When a neutral Ta vacancy (VTa) in LiTaCoAl (F-43m) (32-atom cell, from the pure elements) is calculated with r2SCAN+rVV10, the formation energy is 2.77 eV.

When a neutral N vacancy (VN) in HfZr2N (Cmc2_1) (32-atom cell, from the pure elements) is calculated with MACE-MPA-0 (machine-learned potential), the formation energy is 3.88 eV.

When neutral C at an interstitial site (C_{i}) in Sc14HfTi (Amm2) (32-atom cell, from the pure elements) is calculated with HSE06 (remark: doubtful: it includes the strain energy of another functional's geometry), the formation energy is -1.48 eV.

We ran SevenNet-0 (machine-learned potential) on a neutral Sc vacancy (VSc) (site 2 of 5) in YSc5AlN7 (Cm) (28-atom cell, from the pure elements) and found that its formation energy is 8.29 eV.

When a neutral Rh interstitial (Rh_{i}) in ZrRhAl5 (P4/mmm) (28-atom cell, from the pure elements) is calculated with OFR2 (remark: doubtful: it includes the strain energy of another functional's geometry), the formation energy is -1.24 eV.

When a neutral Ba vacancy (site 3 of 3) in Ba4Bi2O (P21/m) (28-atom cell, from the pure elements) is calculated with SOGGA (remark: doubtful: it includes the strain energy of another functional's geometry), the formation energy is 3.42 eV.

When a neutral O vacancy (site 1 of 2) in La2NiGaO6 (C2/m) (40-atom cell, from the pure elements) is calculated with r2SCAN (remark: doubtful: the cell isn't fully relaxed), the formation energy is 2.65 eV.

We ran r2SCAN+D3(BJ)-ATM+SOC on a neutral Hf vacancy (VHf) in Ba3ScHf2O9 (P-3m1) (30-atom cell, from the pure elements) and found that its formation energy is 19.24 eV.

When a neutral B interstitial (B_{i}) in V5B2C (I4/mcm) (32-atom cell, from the pure elements) is calculated with LDA (remark: doubtful: it includes the strain energy of another functional's geometry), the formation energy is 0.02 eV.

When a neutral Pd vacancy (VPd) (next to 2 Ni and 10 Pd) in Pd7Ni (Fm-3m) (32-atom cell, Ni-rich) is calculated with PBEsol, the formation energy is 1.50 eV.

We ran r2SCAN+SOC on a neutral Se vacancy (VSe) (site 1 of 3) in Ba2HfSe4 (P2_1/m) (28-atom cell, from the pure elements) (remark: doubtful: it includes the strain energy of another functional's geometry) and found that its formation energy is 4.83 eV.

When a neutral Br-on-P antisite in Ca4PAsBr2 (P2/m) (32-atom cell, from the pure elements) is calculated with r2SCAN, the formation energy is 1.05 eV.

We ran HSE06 on a neutral Mo vacancy (site 1 of 3) in TaMo3Se4Te4 (Cm) (24-atom cell, from the pure elements) (remark: doubtful: it includes the strain energy of another functional's geometry) and found that its formation energy is 4.04 eV.

We ran r2SCAN on a neutral Zn-on-Hg antisite defect (ZnHg) in CdHg2ZnTe4 (P-42m) (32-atom cell, from the pure elements) and found that its formation energy is -0.68 eV.

We ran r2SCAN on a neutral P vacancy (5-fold site) in La3Cu4P4O2 (I4/mmm) (26-atom cell, from the pure elements) and found that its formation energy is 1.44 eV.

We ran r2SCAN+rVV10 on neutral Li at an interstitial site (Li_{i}) in CsICl6 (R-3m) (32-atom cell, from the pure elements) (remark: doubtful: the cell's symmetry or starting geometry may have kept it from a lower structure) and found that its formation energy is -2.44 eV.

We ran BEEF-vdW on a neutral Co vacancy in orthorhombic La2CoO4 (Cmce) (28-atom cell, from the pure elements) (remark: doubtful: it includes the strain energy of another functional's geometry) and found that its formation energy is -0.49 eV.

We ran r2SCAN+D3(BJ)-ATM+SOC on a neutral La vacancy (VLa) (site 2 of 2) in CaLa3Se4 (Cmmm) (32-atom cell, from the pure elements) (remark: doubtful: it includes the strain energy of another functional's geometry) and found that its formation energy is 2.21 eV.

We ran PBEsol on a neutral Mg vacancy (VMg) in MgCdZn2Te4 (R3m) (32-atom cell, from the pure elements) (remark: doubtful) and found that its formation energy is 3.32 eV.

We ran r2SCAN+SOC on a neutral N interstitial in BaCaIr2N2 (P-4m2) (24-atom cell, from the pure elements) (remark: doubtful: it includes the strain energy of another functional's geometry) and found that its formation energy is 1.15 eV.

We ran optPBE-vdW on a neutral Sn-on-Au antisite defect (SnAu) in AuSn3 (C2) (32-atom cell, Sn-rich) (remark: doubtful: it includes the strain energy of another functional's geometry) and found that its formation energy is 1.03 eV.

When a neutral Ag vacancy in Rb5AgSb2 (R-3m) (32-atom cell, from the pure elements) is calculated with r2SCAN, the formation energy is 1.12 eV.

We ran r2SCAN on a neutral Hf vacancy (VHf) in HfNb2AlC2 (P6_3/mmc) (48-atom cell, from the pure elements) and found that its formation energy is 6.24 eV.

When a neutral Sc vacancy (VSc) in Mg2Sc2Ag3Zn (P-4m2) (32-atom cell, from the pure elements) is calculated with PBEsol, the formation energy is 2.23 eV.

When a neutral Nb vacancy (VNb) (16-fold site) in Ta2Nb4Si5 (C2/c) (44-atom cell, from the pure elements) is calculated with HSE06 (remark: doubtful: it includes the strain energy of another functional's geometry), the formation energy is 3.26 eV.

When a neutral Ni vacancy (VNi) (next to 8 Co, 2 Cu and 2 Ni) in Co6Ni3Cu (Amm2) (30-atom cell, from the pure elements) is calculated with vdW-DF-C09 (remark: doubtful: it includes the strain energy of another functional's geometry), the formation energy is 2.15 eV.

We ran PET-OMAD-S (machine-learned potential) on a neutral Ru-on-Mg antisite defect (RuMg) (site 2 of 3) in Mg3Ru (I4/mmm) (32-atom cell, Ru-rich) (remark: doubtful: the cell isn't fully relaxed) and found that its formation energy is 0.94 eV.

When neutral O at an interstitial site (O_{i}) in MgCd2Zn4Te7 (R3m) (42-atom cell, from the pure elements) is calculated with r2SCAN+rVV10 (remark: doubtful: it includes the strain energy of another functional's geometry), the formation energy is -0.63 eV.

When a neutral Sc-on-Y antisite (7-fold site) in La2Y2Sc2O9 (Cm) (30-atom cell, from the pure elements) is calculated with HSE06 (remark: doubtful: it includes the strain energy of another functional's geometry), the formation energy is -0.25 eV.

When a neutral Hf vacancy in Hf2SnGeO8 (C2/m) (36-atom cell, from the pure elements) is calculated with r2SCAN, the formation energy is 17.52 eV.

We ran HSE06 on a neutral Ga vacancy (VGa) in Zr5Ga2Sb (Fmmm) (32-atom cell, from the pure elements) (remark: doubtful: it includes the strain energy of another functional's geometry) and found that its formation energy is 2.98 eV.

When a neutral B vacancy (VB) (3-fold site) in TiCo2B4 (Immm) (35-atom cell, from the pure elements) is calculated with MACE-MPA-0 (machine-learned potential), the formation energy is 1.95 eV.